DFT results

1. gas-phase electron-impact dissociative ionization e + CHF<sub>2</sub>CF<sub>2</sub> → CHF<sub>2</sub>CF⁺ + F + 2e, parent molecule: 1,1,2,2-tetrafluoroethyl radical: B2GP-PLYP-D3(BJ)//ωB97X-D3(BJ) (remark: not checked against measurements) thermochemical threshold energy at 0 K 14.75 eV
2. gaseous TiCl4, name: titanium tetrachloride: ωB97M-V//ωB97X-D3(BJ) (remark: not checked against measurements; unsure, as CCSD(T) disagrees) adiabatic electron affinity 3.11 eV, anion vertical detachment energy 3.56 eV
3. HF adsorbed on zinc-blende ZnS(110), with one H2S for each top Zn, a third of them split into SH and H, 0.82 intact molecules per nm²: ωB97M-V//r2SCAN+rVV10 (remark: not checked against measurements; the surface is metastable, as it has a lower form) adsorption energy (negative if bound) -0.50 eV
4. monoclinic HfO<sub>2</sub>, F-Sn pair (F<sub>O</sub>–Sn<sub>Hf</sub>), charge state -1, at the O site coordinated by 3 Hf at 2.04–2.14 Å: r2SCAN meta-GGA Bader charge of Hf (mean over 2 atoms 3.4 Å from the defect's centre) 2.63 e, Bader charge of O (mean over 2 atoms 3.4 Å from the defect's centre) -1.35 e, Bader charge of O (one atom 3.5 Å from the defect's centre) -1.30 e, Bader charge of O (one atom 3.6 Å from the defect's centre, the lower in value of 2 sorts there) -1.36 e, Bader charge of O (one atom 3.6 Å from the defect's centre, the higher in value of 2 sorts there) -1.30 e, Bader charge of O (one atom 4.5 Å from the defect's centre) -1.35 e
5. vanadium–zinc neutral-atom pair in isolation, energetically most favorable electronic state identified: scalar-relativistic r2SCAN highest occupied orbital energy (0.6 Å apart) -2.49 eV, highest occupied orbital energy (0.7 Å apart) -3.52 eV, highest occupied orbital energy (0.8 Å apart) -3.96 eV, highest occupied orbital energy (0.9 Å apart) -3.86 eV, highest occupied orbital energy (1 Å apart) -3.32 eV, highest occupied orbital energy (1.1 Å apart) -3.93 eV
6. zinc-blende Si<sub>0.5</sub>Ge<sub>0.5</sub>, Ga-vacancy pair (Ga<sub>Si</sub>–V<sub>Si</sub>), alloy with ordered site occupancy, spin-only moment 1 μ_B at charge state 0, 0 μ_B at charge state -1: HSE06 hybrid DFT (remark: the same atoms are lower as another defect; the spin is unsure; may be a broken-symmetry spin state) mass-weighted displacement ΔQ between the charge states (0/-1) 2.78 amu^½ Å, largest displacement of an atom between the charge states (0/-1) 0.27 Å
7. CaF2-type NiSi<sub>2</sub>, Au on the Ni site (Au<sub>Ni</sub>): r2SCAN meta-GGA (remark: not checked against measurements) isotropic principal value of the elastic dipole (positive if it expands the crystal) 15.6 eV
8. diamond cubic Si [Fd-3m], interstitial Nb (Nb<sub>i</sub>), most stable geometry for each charge state: DD-r2SCAN lowest principal value of the elastic dipole (positive if it expands the crystal) (charge 0) 4.2 eV, middle principal value of the elastic dipole (positive if it expands the crystal) (charge 0) 4.2 eV, highest principal value of the elastic dipole (positive if it expands the crystal) (charge 0) 5.7 eV
9. second intermediate in the aqueous cleavage of the Ge-O bond of GeF3-OSiH3 (a cluster model of SiGe's oxide) by OH⁻, 3 further explicit waters, etchant at 1 mol/L, associative path; at this point: adduct: ωB97M-V/SMD//B3LYP-D4 Ge-O Wiberg bond order (bond to the leaving group) 0.60, intrinsic atomic orbital charge on the central Ge 1.80 e, intrinsic atomic orbital charge on the leaving O -1.01 e
10. amorphous GaZnO_x (Ga/Zn = 1/5), Zn atom (bonded to 4 O; to 3 O without the defect; 2.74 Å from the defect) at an O vacancy holding one H (charge +1; as H on metal; the missing O was bonded to 4 Zn; nearest metals Zn at 1.7 Å, Zn at 2.1 Å, Zn at 2.7 Å, Zn at 2.7 Å and Ga at 3.2 Å): HSE06 on r2SCAN geometries (remark: such values missed their lab check; a learned potential made the glass) quadrupole coupling C_Q of ⁶⁷Zn -25.0 MHz
11. SiI* + H* → HI* + Si* step on the Si-terminated (10-12) facet of NbSi<sub>2</sub>: harmonic transition-state theory on rev-vdW-DF2 (remark: this method missed its lab check on barriers; a pose with a barely broken bond is lower; the saddle is mainly another motion than the bond's breaking) log10 of the forward rate constant in s⁻¹ (200 °C, per site at unit coverages) -6.9, log10 of the forward rate constant in s⁻¹ (300 °C, per site at unit coverages) -3.2, log10 of the forward rate constant in s⁻¹ (400 °C, per site at unit coverages) -0.6
12. clean RuAl(110) surface, Si atom (in C2H6Si; bonded to 2 C, and to 2 Ru of the surface) of reacted SiHMe3 (split into C2H6Si (on Ru), H (on Ru) and CH3 (on Ru)), adsorbed at a surface density of 1.00 × 10¹⁴ per cm²: RPBE ΔSCF on r2SCAN+rVV10 geometries (remark: not checked against measurements; other products may be lower) core-level Si 2p3/2 binding-energy shift (relative to Si bonded to H and 3 C in gaseous SiHMe3, after adding the adsorbate-free surface's work function) -1.93 eV
13. alpha-GeTe [R3m], Hf on the Ge site (Hf<sub>Ge</sub>): r2SCAN+rVV10 with HSE06 band edges (remark: a further charge may be stable; this method missed its lab check) highest stable charge 2 e, lowest stable charge 0.00 e
14. [In(H<sub>2</sub>O)<sub>6</sub>]³⁺(aq) + C<sub>3</sub>H<sub>10</sub>N<sub>2</sub>(aq) ⇌ [In(C<sub>3</sub>H<sub>11</sub>N<sub>2</sub>)(OH)(H<sub>2</sub>O)<sub>4</sub>]³⁺(aq) + H<sub>2</sub>O, ligand, in any protonation state: 1,3-diaminopropane: PBE0-D3(BJ)/SMD//B3LYP-D4 with 12 explicit outer waters (remark: the same calculation in ωB97M-V/SMD missed its lab check; the method's mean absolute error on like measurements is 2.2 log units) log10 of the binding constant at 25 °C 13.1
15. bare molybdenum(110), reaction MoO2Cl2 → MoOCl2* + O* at a full inhibitor layer of phenol (bound by phenol → C6H5O* + ½ H2; 2.6 per nm²), 1.54 nm² periodic slab, gas held at 10 Pa: transition-state theory on optB88-vdW//r2SCAN+rVV10 (remark: not checked against measurements; from a constrained structure, not a true saddle; with estimated vibrations) Arrhenius activation energy of the reaction from the adsorbed state (400 °C) 0.18 eV, log10 of the rate constant of the reaction from the adsorbed state in s⁻¹ (400 °C) 11.9, log10 of the reverse rate constant in s⁻¹ (400 °C) 7.0, log10 of the forward rate per site in s⁻¹, ignoring the reverse reaction (400 °C) 2.1
16. the gas-phase dissociative electron attachment e⁻ + NbFCl2 → NbCl2 + F⁻: PBE0-D3(BJ)//ωB97X-D3(BJ) (remark: not checked against measurements) thermochemical threshold energy at 0 K 2.51 eV